- Rb6PdSi2 (space group R-3m): r2SCAN volume 40 Å³/atom